r2SCAN gives Hf3Ni4Ge4 [Immm] (r2SCAN structure, axes a < b < c) a specific Sharvin conductance, (111) plane of 0.226 ×10¹⁵ S/m².

PBEsol predicts that orthorhombic Hf3P2 [Pnma] (r²SCAN geometry, b < c < a setting) has a specific Sharvin conductance, (001) plane of 0.289 ×10¹⁵ S/m², a specific Sharvin conductance, (100) plane of 0.263 ×10¹⁵ S/m², a specific Sharvin conductance, (010) plane of 0.254 ×10¹⁵ S/m², a specific Sharvin conductance, (110) plane of 0.256 ×10¹⁵ S/m², a specific Sharvin conductance, (101) plane of 0.282 ×10¹⁵ S/m² and a specific Sharvin conductance, (011) plane of 0.262 ×10¹⁵ S/m².

LAK gives L12 Ir3Ta [Pm-3m] (r2SCAN-relaxed structure) a specific Sharvin conductance, (001) plane of 0.529 ×10¹⁵ S/m², a specific Sharvin conductance, (110) plane of 0.502 ×10¹⁵ S/m² and a specific Sharvin conductance, (111) plane of 0.512 ×10¹⁵ S/m².

r2SCAN predicts that ilmenite-type AgBiO3 (r2SCAN-relaxed structure) (remark: its Fermi surface is small, so slight doping could change this greatly) has a specific Sharvin conductance, (0001) plane of 0.0436 ×10¹⁵ S/m², a specific Sharvin conductance, (10-10) plane of 0.0386 ×10¹⁵ S/m², a specific Sharvin conductance, (11-20) plane of 0.0386 ×10¹⁵ S/m² and a specific Sharvin conductance, (10-11) plane of 0.0398 ×10¹⁵ S/m².

r2SCAN predicts that orthorhombic Pd2Zn [Pnma] (r2SCAN cell and atomic positions, with c > a > b) has a specific Sharvin conductance, (001) plane of 0.450 ×10¹⁵ S/m², a specific Sharvin conductance, (100) plane of 0.471 ×10¹⁵ S/m², a specific Sharvin conductance, (010) plane of 0.299 ×10¹⁵ S/m², a specific Sharvin conductance, (110) plane of 0.404 ×10¹⁵ S/m², a specific Sharvin conductance, (101) plane of 0.490 ×10¹⁵ S/m² and a specific Sharvin conductance, (011) plane of 0.356 ×10¹⁵ S/m².

r2SCAN gives delta-AuSn (r2SCAN-relaxed structure) a specific Sharvin conductance, (0001) plane of 0.678 ×10¹⁵ S/m², a specific Sharvin conductance, (10-10) plane of 0.698 ×10¹⁵ S/m², a specific Sharvin conductance, (11-20) plane of 0.711 ×10¹⁵ S/m² and a specific Sharvin conductance, (10-11) plane of 0.671 ×10¹⁵ S/m².

HSE06 predicts that tetragonal Au3Ca5 [I4/mcm] (r2SCAN-relaxed structure) has a specific Sharvin conductance, (001) plane of 0.300 ×10¹⁵ S/m², a specific Sharvin conductance, (100) plane of 0.320 ×10¹⁵ S/m², a specific Sharvin conductance, (110) plane of 0.328 ×10¹⁵ S/m², a specific Sharvin conductance, (101) plane of 0.323 ×10¹⁵ S/m² and a specific Sharvin conductance, (111) plane of 0.330 ×10¹⁵ S/m².

LAK predicts that Ti6O [P-31m] (r2SCAN structure) has a specific Sharvin conductance, (0001) plane of 0.481 ×10¹⁵ S/m², a specific Sharvin conductance, (10-10) plane of 0.320 ×10¹⁵ S/m², a specific Sharvin conductance, (11-20) plane of 0.322 ×10¹⁵ S/m² and a specific Sharvin conductance, (10-11) plane of 0.444 ×10¹⁵ S/m².

r2SCAN + SOC predicts that tetragonal Ge2InLa2 [P4/mbm] (r2SCAN-relaxed structure) has a specific Sharvin conductance, (001) plane of 0.415 ×10¹⁵ S/m², a specific Sharvin conductance, (100) plane of 0.247 ×10¹⁵ S/m², a specific Sharvin conductance, (110) plane of 0.238 ×10¹⁵ S/m², a specific Sharvin conductance, (101) plane of 0.392 ×10¹⁵ S/m² and a specific Sharvin conductance, (111) plane of 0.371 ×10¹⁵ S/m².

PBEsol predicts that hexagonal AuScSi [P-6m2] (r2SCAN-relaxed structure) has a specific Sharvin conductance, (0001) plane of 0.0851 ×10¹⁵ S/m², a specific Sharvin conductance, (10-10) plane of 0.0912 ×10¹⁵ S/m², a specific Sharvin conductance, (11-20) plane of 0.0917 ×10¹⁵ S/m² and a specific Sharvin conductance, (10-11) plane of 0.0941 ×10¹⁵ S/m².

r2SCAN + SOC predicts that BaAg2Ge2 [I4/mmm] (r2SCAN structure) has a specific Sharvin conductance, (001) plane of 0.577 ×10¹⁵ S/m², a specific Sharvin conductance, (100) plane of 0.441 ×10¹⁵ S/m², a specific Sharvin conductance, (110) plane of 0.432 ×10¹⁵ S/m², a specific Sharvin conductance, (101) plane of 0.465 ×10¹⁵ S/m² and a specific Sharvin conductance, (111) plane of 0.448 ×10¹⁵ S/m².

r2SCAN + SOC gives tetragonal Ag2Si2Sr [I4/mmm] (r2SCAN-relaxed structure) a specific Sharvin conductance, (001) plane of 0.539 ×10¹⁵ S/m², a specific Sharvin conductance, (100) plane of 0.453 ×10¹⁵ S/m², a specific Sharvin conductance, (110) plane of 0.451 ×10¹⁵ S/m², a specific Sharvin conductance, (101) plane of 0.468 ×10¹⁵ S/m² and a specific Sharvin conductance, (111) plane of 0.456 ×10¹⁵ S/m².

LAK predicts that orthorhombic Bi2Zr [Pnnm] (crystal structure from r2SCAN, cell edges c, a, b in order of increasing length) (remark: without dispersion, so weakly bound layers or chains may lie too far apart) has a specific Sharvin conductance, (001) plane of 0.0933 ×10¹⁵ S/m², a specific Sharvin conductance, (100) plane of 0.0676 ×10¹⁵ S/m², a specific Sharvin conductance, (010) plane of 0.109 ×10¹⁵ S/m², a specific Sharvin conductance, (110) plane of 0.0813 ×10¹⁵ S/m², a specific Sharvin conductance, (101) plane of 0.0911 ×10¹⁵ S/m² and a specific Sharvin conductance, (011) plane of 0.0951 ×10¹⁵ S/m².

r2SCAN + SOC predicts that tetragonal GeLi [I41/amd] (r2SCAN-relaxed structure) has a specific Sharvin conductance, (001) plane of 0.362 ×10¹⁵ S/m², a specific Sharvin conductance, (100) plane of 0.416 ×10¹⁵ S/m², a specific Sharvin conductance, (110) plane of 0.430 ×10¹⁵ S/m², a specific Sharvin conductance, (101) plane of 0.416 ×10¹⁵ S/m² and a specific Sharvin conductance, (111) plane of 0.430 ×10¹⁵ S/m².

r2SCAN gives rhombohedral AuNi3Si6 [R-3m] (r2SCAN-relaxed structure) a specific Sharvin conductance, (0001) plane of 0.229 ×10¹⁵ S/m², a specific Sharvin conductance, (10-10) plane of 0.521 ×10¹⁵ S/m², a specific Sharvin conductance, (11-20) plane of 0.497 ×10¹⁵ S/m² and a specific Sharvin conductance, (10-11) plane of 0.519 ×10¹⁵ S/m².

RPBE gives hexagonal Al5W [P6322] (remark: not checked against measurements) a specific Sharvin conductance, (0001) plane of 0.266 ×10¹⁵ S/m², a specific Sharvin conductance, (10-10) plane of 0.312 ×10¹⁵ S/m², a specific Sharvin conductance, (11-20) plane of 0.319 ×10¹⁵ S/m², a specific Sharvin conductance, (10-11) plane of 0.299 ×10¹⁵ S/m² and an orientation-averaged ballistic conductance per unit area of 0.295 ×10¹⁵ S/m².

r2SCAN + SOC gives hexagonal CuLuSn [P63mc] (r2SCAN-relaxed structure) a specific Sharvin conductance, (0001) plane of 0.0854 ×10¹⁵ S/m², a specific Sharvin conductance, (10-10) plane of 0.145 ×10¹⁵ S/m², a specific Sharvin conductance, (11-20) plane of 0.149 ×10¹⁵ S/m² and a specific Sharvin conductance, (10-11) plane of 0.135 ×10¹⁵ S/m².

r2SCAN predicts that cubic Mg3Ru2 [P4132] (r2SCAN-relaxed structure) has a specific Sharvin conductance, (001) plane of 0.221 ×10¹⁵ S/m², a specific Sharvin conductance, (110) plane of 0.231 ×10¹⁵ S/m² and a specific Sharvin conductance, (111) plane of 0.245 ×10¹⁵ S/m².

LAK predicts that MoSi2-type CuHf2 [I4/mmm] (r2SCAN-relaxed structure) has a specific Sharvin conductance, (001) plane of 0.337 ×10¹⁵ S/m², a specific Sharvin conductance, (100) plane of 0.448 ×10¹⁵ S/m², a specific Sharvin conductance, (110) plane of 0.438 ×10¹⁵ S/m², a specific Sharvin conductance, (101) plane of 0.438 ×10¹⁵ S/m² and a specific Sharvin conductance, (111) plane of 0.435 ×10¹⁵ S/m².

PBEsol predicts that CsCl-type MgPd (r2SCAN-relaxed structure) (remark: the lattice has imaginary phonons at 295 K in one or more functionals) has a specific Sharvin conductance, (001) plane of 0.876 ×10¹⁵ S/m², a specific Sharvin conductance, (110) plane of 0.920 ×10¹⁵ S/m² and a specific Sharvin conductance, (111) plane of 0.994 ×10¹⁵ S/m².

r2SCAN gives LaNiGa2 [Cmmm] (r2SCAN structure, axes a < c < b) a specific Sharvin conductance, (001) plane of 0.660 ×10¹⁵ S/m², a specific Sharvin conductance, (100) plane of 0.597 ×10¹⁵ S/m², a specific Sharvin conductance, (010) plane of 0.235 ×10¹⁵ S/m², a specific Sharvin conductance, (110) plane of 0.584 ×10¹⁵ S/m², a specific Sharvin conductance, (101) plane of 0.649 ×10¹⁵ S/m² and a specific Sharvin conductance, (011) plane of 0.645 ×10¹⁵ S/m².

RPBE predicts that Li2IrIn [F-43m] (remark: not checked against measurements) has a specific Sharvin conductance, (001) plane of 0.635 ×10¹⁵ S/m², a specific Sharvin conductance, (110) plane of 0.611 ×10¹⁵ S/m², a specific Sharvin conductance, (111) plane of 0.608 ×10¹⁵ S/m² and an orientation-averaged ballistic conductance per unit area of 0.621 ×10¹⁵ S/m².

r2SCAN + SOC predicts that tetragonal Mo5Si3 [I4/mcm] (remark: not checked against measurements) has a specific Sharvin conductance, (001) plane of 0.429 ×10¹⁵ S/m², a specific Sharvin conductance, (100) plane of 0.490 ×10¹⁵ S/m², a specific Sharvin conductance, (110) plane of 0.457 ×10¹⁵ S/m², a specific Sharvin conductance, (101) plane of 0.442 ×10¹⁵ S/m², a specific Sharvin conductance, (111) plane of 0.450 ×10¹⁵ S/m² and an orientation-averaged ballistic conductance per unit area of 0.464 ×10¹⁵ S/m².

r2SCAN + SOC gives hexagonal AlB2 [P6/mmm] (remark: not checked against measurements) a specific Sharvin conductance, (0001) plane of 1.02 ×10¹⁵ S/m², a specific Sharvin conductance, (10-10) plane of 0.744 ×10¹⁵ S/m², a specific Sharvin conductance, (11-20) plane of 0.708 ×10¹⁵ S/m², a specific Sharvin conductance, (10-11) plane of 0.823 ×10¹⁵ S/m² and an orientation-averaged ballistic conductance per unit area of 0.819 ×10¹⁵ S/m².